DFT (PBE) gives ordered Ga1.5Al0.5O3 (Cm) a mean electron mass of 0.28 m_e. DFT (PBEsol) gives ordered Ge0.5Si0.5O2 (P21) a mean electron mass of 0.54 m_e.